{"compound": "gaseous butanal", "system": "C atom (bonded to 2 H and 2 C; C-C 1.52 Å), one molecule in free space", "method": "RPBE ΔSCF on r2SCAN+rVV10 geometries", "C 1s BE (vs. E_vac, one-point calibration to experiment) [eV]": 290.82, "C 1s chemical shift referenced to the carbon atom bonded to 4 H in the free CH₄ molecule [eV]": -0.02}
{"compound": "4H-carborundum", "space_group": "P6₃mc", "system": "Mg-on-Si substitution, 4H polytype, charge 0, spin 1, on the quasi-cubic site of Si, about Cs symmetry, nucleus: C with 4 Si at 1.88 to 1.90 Å, 5.47 Å from the atom with the most spin, mean of 2 alike", "method": "r2SCAN on HSE06 geometries", "remark": "in a test radical the isotropic part was over 25% off the all-electron value", "isotropic ¹³C hyperfine coupling constant [MHz]": 7.56, "b(¹³C) (where A∥ = a + 2b) [MHz]": 4.67}
{"compound": "reaction Cu(Me-amd)* → Cu(CH3NC(CH3)NCH2)* + H* on Cu(111)", "system": "Me-amd: N,N'-dimethylacetamidinate", "method": "r2SCAN+rVV10//rev-vdW-DF2", "remark": "this method puts whole depositions too far uphill", "reaction energy relative to isolated adsorbed species, without coadsorbate interactions [eV]": 0.45}
{"compound": "tungstenite (tungsten disulphide)", "space_group": "P6₃/mmc", "system": "C-on-S substitution", "method": "r2SCAN+rVV10", "Bader charge on C for defect charge state q = 0 [e]": -1.06, "Bader charge on C for defect charge state q = -1 [e]": -1.10}
{"compound": "pair of neutral Be and Ti atoms in vacuum", "system": "lowest state found, impact parameter b = 0, vs. E_cm", "method": "scalar-relativistic ωB97M-V", "remark": "not checked against measurements", "minimum internuclear distance at a collision energy of 1000 eV [Å]": 0.2835, "minimum internuclear distance at a collision energy of 3000 eV [Å]": 0.1628}
{"compound": "the reaction N2* → 2 N* on Mo(110) precovered with 5.3 CN per nm²", "system": "1.12 nm² cell", "method": "harmonic transition-state theory on RPBE//rev-vdW-DF2", "remark": "the layer rearranges into a higher form than its reference, and a lower one may exist; any barrier to entering the layer is left out", "log10 of the reactive sticking probability at 300 °C, assuming no blocking by the layer": -12.0}
{"compound": "H diffusion in tetragonal WSi₂ from the subsurface toward the Si-terminated (112) facet", "system": "the most weakly bound atom of an adsorbed layer of 9.7 H atoms/nm² (8 per cell), with the others left on the surface, from its most stable site up to 2.15 Å deep to that on the surface, no tunneling", "method": "BEEF-vdW + harmonic transition-state theory on rescaled rev-vdW-DF2 geometries and vibrations", "remark": "not checked against measurements", "log₁₀(k/s⁻¹) at 200 °C": 8.2, "log₁₀(k/s⁻¹) at 300 °C": 9.1, "log₁₀(k/s⁻¹) at 400 °C": 9.7}
{"compound": "*HCOOH → *COOH + *H on CO*-precovered Rh(111), 6.0 CO* nm⁻²", "system": "slab area 1.01 × 10⁻¹⁴ cm² per cell", "method": "harmonic transition-state theory on RPBE//rev-vdW-DF2", "remark": "any barrier to entering the layer is left out", "log10 of the reactive sticking probability at 300 °C, assuming no blocking by the layer": -9.1}
{"compound": "fluorine substituting for oxygen in amorphous indium gallium zinc oxide (In:Ga:Zn = 4:2:3)", "system": "q = +1, fluoride, d(F–Zn) = 1.99 Å, d(F–In) = 2.18 Å, 2.38 Å", "method": "DFT (r2SCAN)", "remark": "a learned potential made the glass", "ω_max of the defect (harmonic, host fixed) [cm^-1]": 365, "Bader charge of that F [e]": -0.78}
{"compound": "gas-phase ion-pair formation e⁻ + TaCl5(SMe2) → TaCl5⁻ + Me2S⁺ + e⁻", "method": "PBE0-D3(BJ)//ωB97X-D3(BJ)", "remark": "not checked against measurements", "0 K thermochemical limit for the reaction [eV]": 6.92}
{"compound": "gas-phase reaction WH2Cp2 → WH2Cp + Cp", "method": "ωB97M(2)//PBE0-D3(BJ)", "remark": "not checked against measurements; far from the other functionals; a ground state's spin is unsure", "ΔH_rxn at 298 K [kJ/mol]": 580.8}
{"compound": "amorphous InGaZnO4 of low density (5.53 g/cm³)", "system": "O atom (bonded to 1 In and 2 Ga; 3.07 Å from the defect) (the higher in shift of 2 such) at an O vacancy (charge 0; the missing O was bonded to 1 Ga and 2 Zn; nearest metals Ga at 1.4 Å, Zn at 1.8 Å, Ga at 2.9 Å, Zn at 3.1 Å and Ga at 3.8 Å)", "method": "DFT (r2SCAN)", "remark": "not checked against measurements; a learned potential made the glass; with the core hole its sign may differ", "ΔE_B(O 1s, initial state) with respect to the pristine-film O average [eV]": 0.06, "initial-state chemical shift of the O 1s XPS binding energy from the same atom's defect-free value [eV]": -0.41}